Within r2SCAN, orthorhombic BaTb2O4 (space group Pnma, #62) (remark: 4f levels left out) is found to have a calculated band gap of 3.76 eV.

Within Boltzmann equation in PBEsol, tetragonal LuZnPO (space group P4/nmm, #129) (temperature: 300) is found to have a mean κL at 300 K (BTE, PBEsol) of 5.71 W/(m·K).